| Crystal | System | Theory | Remark | Result |
|---|---|---|---|---|
| hydrogen-passivated silicon (001) 2×1 surface having SB steps without rebonded edge atoms | reaction BCl3(g) + H* → BCl2* + HCl(g) (exchange with a surface group; the two bonds swap partners) at a surface Si atom at a step's edge, slab model with a 4.73 nm² lateral cell | transition-state theory on RPBE//r2SCAN+rVV10 | not checked against measurements | log10 of the reaction rate per free site in s⁻¹ from the gas at 1 Torr and 400 °C -18.1; log10 of the reaction rate per free site in s⁻¹ from the gas at 1 Torr and 600 °C -13.4; log10 of the reaction rate per free site in s⁻¹ from the gas at 1 Torr and 800 °C -10.5; log10 of the reaction rate per free site in s⁻¹ from the gas at 1 Torr and 1000 °C -8.4 |
| low-quartz SiO2 (0001) surface covered with geminal silanols at 9.7 OH groups per nm² | etch step (*O)SiF3 + NH3(g) → *OH + SiF3(NH2)(g) (NH3 breaking the last Si-O back bond; once the site has reacted with 1 HF), simulation box with 1.44 nm² in-plane area | transition-state theory on r2SCAN+rVV10 | this method missed its lab check on barriers; a higher saddle may lie on the way; the products lie above the transition state | log10 of the reaction rate per free site in s⁻¹ from the gas phase at 1 Torr and 250 °C -4.7; log10 of the reaction rate per free site in s⁻¹ from the gas phase at 1 Torr and 600 °C -1.9; log10 of the forward rate constant (s⁻¹) at 25 °C, starting from the adsorbed reactant -11.9; log10 of the forward rate constant (s⁻¹) at 250 °C, starting from the adsorbed reactant -1.6; log10 of the forward rate constant (s⁻¹) at 600 °C, starting from the adsorbed reactant 3.8 |
| (100)-oriented Si0.5Ge0.5 with a 2×1 surface whose dimer atoms each carry one H | etch step (*Ge)(*GeH)(*Si)Si(OH) + H2O(g) → (*GeH)(*Si)Si(OH)2 + *GeH (H2O breaking the Si-Ge back bond), 1.22 nm² surface cell, reaction at Si breaking its 2.40 Å bond, initial-state bond distances 1.66 Å (O), 2.36 Å (Si), 2.40 Å (Ge) and 2.47 Å (Ge) | transition-state theory on r2SCAN+rVV10 | this method missed its lab check on barriers; one random arrangement of the alloy | log10 of the reaction rate per free site in s⁻¹ from the gas phase at 1 Torr and 25 °C -14.3; log10 of the reaction rate per free site in s⁻¹ from the gas phase at 1 Torr and 250 °C -7.5; log10 of the reaction rate per free site in s⁻¹ from the gas phase at 1 Torr and 600 °C -3.8; log10 of the forward rate constant (s⁻¹) at 25 °C, starting from the adsorbed reactant -12.6; log10 of the forward rate constant (s⁻¹) at 250 °C, starting from the adsorbed reactant -2.5; log10 of the forward rate constant (s⁻¹) at 600 °C, starting from the adsorbed reactant 2.9 |